rhombohedral Sr3ScB3O9 in R-3; DFT (r2SCAN); hole effective mass m_h* in the (001) plane: 9.5 m_e; m_h* along c: 6.2 m_e
kurnakovite (MgB3O3(OH)5·5H2O); r2SCAN+rVV10; effective mass of holes at 3° to the a-axis: 4.8 m_e
SrHoCuS3 in Cmcm; DFT (r2SCAN); effective mass of holes in the a direction: 0.59 m_e; m_h* along c: 1.4 m_e; m*_h,b: 2.4 m_e
Lu4N2S3 in C2/m; DFT (r2SCAN); effective mass of holes at 8° to the ab-plane normal: 0.31 m_e; m*_h,b: 1.2 m_e; effective mass of holes at 8° to the a-axis: 4.6 m_e
monoclinic potassium thallium cadmium selenide KTlCdSe2 in C2/m; r2SCAN+rVV10; effective mass of holes at 10° to the ab-plane normal: 0.32 m_e; effective mass of holes at 10° to the a-axis: 0.83 m_e; m*_h,b: 3.7 m_e
trigonal indium titanium niobium oxide InTiNbO6 in P-31c; DFT (r2SCAN); hole effective mass m_h* in the (001) plane: 5.2 m_e; m_h* along c: 1.0 m_e
monoclinic TiCr3La3BaO12 in P2/c; r2SCAN+U; effective mass of holes at 2° to the ab-plane normal: 4.1 m_e; effective mass of holes at 2° to the a-axis: 12 m_e; m*_h,b: 34 m_e
Na2LaYS4 in P2/m; DFT (r2SCAN); m_h* normal to the bc plane: 1.2 m_e; m_h* along c: 2.0 m_e; m*_h,b: 2.2 m_e
rhombohedral In2Cd3Se3S3 in R3; r2SCAN+rVV10; hole effective mass m_h* in the (001) plane: 1.0 m_e; m_h* along c: 3.1 m_e
BiSbS3 in Pnma; r2SCAN+rVV10; effective mass of holes in the a direction: 1.6 m_e; m_h* along c: 1.6 m_e; m*_h,b: 1.8 m_e
AuPaBr6 in P-1; r2SCAN+rVV10; effective mass of holes at 4° to the a-axis: 0.84 m_e; effective mass of holes at 14° to the ab-plane normal: 8.4 m_e; hole effective mass m_h* at 27° to the [11−1] axis: 24 m_e
orthorhombic rubidium manganese sulfide Rb2MnS3 in Cmce; r2SCAN+rVV10; effective mass of holes in the a direction: 1.3 m_e; m_h* along c: 3.0 m_e; m*_h,b: 6.1 m_e
PdO2 in Cmce; r2SCAN+rVV10; effective mass of holes in the a direction: 3.1 m_e; m*_h,b: 3.9 m_e; m_h* along c: 6.5 m_e
orthorhombic rubidium lithium actinium sulfide RbLiAc2S4 in Cmcm; r2SCAN+rVV10; m_h* along c: 1.1 m_e; effective mass of holes in the a direction: 4.0 m_e; m*_h,b: 7.9 m_e
orthorhombic LaCa3P2N in Immm; DFT (r2SCAN); m*_h,b: 0.20 m_e; effective mass of holes in the a direction: 2.2 m_e; m_h* along c: 32 m_e
monoclinic rubidium silver barium bromide RbAgBaBr4 in P21/m; r2SCAN+rVV10; m*_h,b: 0.54 m_e; hole mass 20° off the bc-plane normal: 16 m_e; hole effective mass m_h* at 10° to the [10−1] axis: 40 m_e
monoclinic strontium lanthanum uranium arsenide Sr3La2UAs6 in C2/m; r2SCAN+rVV10; hole mass 4° off the bc-plane normal: 0.85 m_e; m*_h,b: 1.5 m_e; m_h* (4° from c): 2.1 m_e
monoclinic neodymium cobalt platinum oxide Nd2CoPtO6 in P21/c; r2SCAN+U; effective mass of holes at 18° to the ab-plane normal: 1.4 m_e; m*_h,b: 2.7 m_e; effective mass of holes at 18° to the a-axis: 3.2 m_e
monoclinic potassium strontium fluoride K3SrF7 in Cm; DFT (r2SCAN); hole effective mass m_h* at 7° to the [10−1] axis: 23 m_e; hole effective mass m_h* at 13° to the [101] axis: 45 m_e
monoclinic cesium strontium cobalt fluoride Cs2SrCo3F12 in C2/m; r2SCAN+U; effective mass of holes at 17° to the ab-plane normal: 23 m_e
CsMnAmSe3 in Cmcm; r2SCAN+rVV10; m_h* along c: 0.60 m_e; m*_h,b: 7.3 m_e; effective mass of holes in the a direction: 9.8 m_e
monoclinic Li2VCO7P in P21; r2SCAN+U; m*_h,b: 4.5 m_e; effective mass of holes at 16° to the ab-plane normal: 14 m_e
triclinic C32H26N2O12 in P-1; r2SCAN+rVV10; effective mass of holes at 8° to the a-axis: 22 m_e
Na3GaS3 in P21/c; DFT (r2SCAN); hole effective mass m_h* at 16° to the [10−1] axis: 1.9 m_e; hole effective mass m_h* at 25° to the [101] axis: 4.7 m_e; m*_h,b: 6.5 m_e
orthorhombic cesium barium protactinium sulfide CsBa2PaS5 in Immm; r2SCAN+rVV10; m*_h,b: 0.64 m_e; m_h* along c: 7.8 m_e; effective mass of holes in the a direction: 11 m_e
tetragonal cesium thallium iodide Cs4TlI5 in I4; r2SCAN+rVV10; hole effective mass m_h* in the (001) plane: 42 m_e; m_h* along c: 0.93 m_e
monoclinic sodium praseodymium neodymium telluride Na3PrNd2Te6 in C2/m; r2SCAN+rVV10; m*_h,b: 0.61 m_e; effective mass of holes in the a direction: 0.61 m_e; out-of-plane hole effective mass (⊥ ab): 0.99 m_e
Sr2La2MgMnO8 in P4/mmm; r2SCAN+U; hole effective mass m_h* in the (001) plane: 1.1 m_e
triclinic C14H16FN5O3 in P-1; r2SCAN+rVV10; hole effective mass along [01−1]: 4.0 m_e; hole effective mass m_h* at 26° to the [1−1−1] axis: 13 m_e; hole effective mass m_h* at 19° to the [111] axis: 29 m_e
TiVSe3 in R-3; DFT (r2SCAN); hole effective mass m_h* in the (001) plane: 0.72 m_e; m_h* along c: 1.1 m_e
monoclinic MoCuO3F2 in P21/m; DFT (r2SCAN); effective mass of holes in the a direction: 4.0 m_e; m*_h,b: 47 m_e
monoclinic rubidium potassium erbium chloride Rb2KErCl6 in P21/c; r2SCAN+rVV10; m*_h,b: 17 m_e; effective mass of holes at 6° to the ab-plane normal: 23 m_e; effective mass of holes at 6° to the a-axis: 36 m_e